LDA predicts that perovskite SrTiO3 with 4 Ba for Sr in 8 formula units (one quasi-random cell, (001) film at 0% biaxial strain, space group Cc, pseudocubic axes a ≤ b) (remark: not checked against measurements; for one orientation of the dopants; the cell is polar, so this may be a frozen ferroelectric's response; omits the quantum motion that keeps real SrTiO3 non-polar; includes local shifts around the defects) has a P_ion (formal charges) of 12.4 μC/cm2.
r2SCAN+rVV10 gives perovskite BaTiO3:Ga,Nb (1 Ga_Ti + 1 Nb_Ti per 8 f.u.) (stress-free monoclinic Cm phase, most stable ordering found, pseudocubic frame with a ≤ b ≤ c) (remark: not checked against measurements; the cell is polar, so this may be a frozen ferroelectric's response; includes local shifts around the defects) a P_ion (formal charges) of 16.0 μC/cm2.
r2SCAN+rVV10 gives the perovskite compound BaTiO3 ((110) film clamped to the lattice of SrRuO3, space group Amm2, pseudocubic axes a ≤ b) (remark: not checked against measurements; the cell is polar, so this may be a frozen ferroelectric's response) a P_ion (formal charges) of 20.8 μC/cm2.
LDA predicts that Si-doped rutile TiO2 (4 Si replacing Ti in 8 formula units) (single SQS, zero stress, space group Cm, ideal rutile axes with a ≤ b) (remark: not checked against measurements; the cell is polar, so this may be a frozen ferroelectric's response; undoped rutile TiO2 comes out much too soft; includes local shifts around the defects) has a P_ion (formal charges) of 10.6 μC/cm2.
r2SCAN+rVV10 gives anatase TiO2 with 1 Ti replaced by Ce in a supercell of 16 formula units (stress-free, space group C2, the ideal anatase cell's axes a ≤ b) (remark: not checked against measurements; the cell is polar, so this may be a frozen ferroelectric's response; includes local shifts around the defects) a P_ion (formal charges) of 1.2 μC/cm2.
PBEsol predicts that anatase-phase TiO2 in which 1 Al and 1 V replace Ti atoms in a cell of 16 formula units (minimum-energy configuration among those examined, symmetry P1, at zero applied stress, ideal anatase axes ordered a ≤ b) (remark: not checked against measurements; the cell is polar, so this may be a frozen ferroelectric's response; includes local shifts around the defects) has a P_ion (formal charges) of 3.9 μC/cm2.
LDA gives the perovskite compound CaTiO3 ((001) film at +3% biaxial strain, space group Pmn21, pseudocubic axes a ≤ b) (remark: not checked against measurements; the cell is polar, so this may be a frozen ferroelectric's response) a P_ion (formal charges) of 22.2 μC/cm2.
r2SCAN+rVV10 predicts that anatase TiO2 with 1 Hf for Ti in 8 formula units ((101) film at +2% biaxial strain, space group P1, the ideal anatase cell's axes) (remark: not checked against measurements; the cell is polar, so this may be a frozen ferroelectric's response; includes local shifts around the defects) has a P_ion (formal charges) of 1.8 μC/cm2.